formula & symmetry & system & method & remark & result \\
\hline
monoclinic HfO2(010) between TiN(001) electrodes with 3.7 more O per nm² & - & Hf atom (bonded to 5 O at 1.90 to 2.31 Å; 2.3 Å from the defect's centre; 3.0 Å into the monoclinic HfO2(010) from the electrode's outer plane) at an O vacancy (2.0 Å into the monoclinic HfO2(010) from the electrode's outer plane) in a stack & r²SCAN ΔSCF & atoms' shifts narrowly missed their lab check; one small model of the interface; a lower structure may be missing; a final state screened by an electron from the metal, up to 1 eV under the poorly screened one; the shift's zero is unsure by a few tenths of an eV; the frozen core made Hf's shifts 21% too large in test molecules & ΔBE(Hf 4f) vs. the defect-free m-HfO2(010) mean at 3–5.5 Å from the metal -0.22 eV \\
HfZrO4 & Pc & Au on Hf's site, polar orthorhombic phase, Hf and Zr in alternate (001) planes, charge -1, atom: Hf with 8 O at 2.03 to 2.48 Å, 4.8 Å from the defect & r²SCAN ΔSCF & such values missed their lab check, which had only other elements; the frozen core may make Hf's shifts 10 to 20% too large & Hf 4f core-level shift relative to the perfect crystal -0.13 eV; initial-state contribution to the Hf 4f core-level shift relative to the perfect crystal -0.08 eV; ΔEB(Hf 4f) due to final-state effects (vs. the pristine host) -0.05 eV \\
monoclinic HfO2 & P21/c & vacancy of O next to interstitial H, charge +1, on the O site with 3 Hf at 2.04 to 2.14 Å, atom: Hf with 6 O at 2.03 to 2.18 Å and 1 H at 2.17 Å, 2.1 Å from the defect & r²SCAN ΔSCF & such values missed their lab check, which had only other elements; the H fills the vacancy; the frozen core may make Hf's shifts 10 to 20% too large & Hf 4f core-level shift relative to the perfect crystal 0.41 eV; initial-state contribution to the Hf 4f core-level shift relative to the perfect crystal 0.47 eV; ΔEB(Hf 4f) due to final-state effects (vs. the pristine host) -0.06 eV \\
(001)-oriented monoclinic HfO2 on amorphous SiO2 & - & Hf atom (bonded to 6 O at 2.02 to 2.22 Å; 2.4 Å from the defect's centre; 1.5 Å into the monoclinic HfO2 from the interface) at an O vacancy (charge -1; spin moment 1 μB; 0.2 Å into the monoclinic HfO2 from the interface) in a stack & r²SCAN ΔSCF on HSE06 geometries & atoms' shifts narrowly missed their lab check; one small model of the interface; the mean of any spin-split line; the frozen core made Hf's shifts 21% too large in test molecules & Hf 4f core-level shift (CLS) referenced to the same atom in the defect-free cell -1.42 eV \\
bilayer of a-HfO2 on top of a-Al2O3 & - & Hf atom (bonded to 6 O at 1.99 to 2.25 Å; 5.1 Å into the amorphous HfO2 from the interface) in a stack & HSE06 ΔSCF & atoms' shifts narrowly missed their lab check; one small model of the interface; the frozen core made Hf's shifts 21% too large in test molecules & ΔEB(Hf 4f) referenced to the average line position inside the a-HfO2 layer 0.22 eV \\
orthorhombic Hf0.5Zr0.5O2(100) on amorphous SiO2 & - & Hf atom (bonded to 1 H at 1.98 Å and 7 O at 2.06 to 2.26 Å; bonded to the added H; 4.0 Å into the orthorhombic Hf0.5Zr0.5O2 from the interface) at interstitial H (charge -1; 4.1 Å into the orthorhombic Hf0.5Zr0.5O2 from the interface) in a stack & r²SCAN ΔSCF on HSE06 geometries & atoms' shifts narrowly missed their lab check; one small model of the interface; the alloy is an ordered stand-in; the frozen core made Hf's shifts 21% too large in test molecules & Hf 4f core-level shift (CLS) referenced to the same atom in the defect-free cell -0.37 eV \\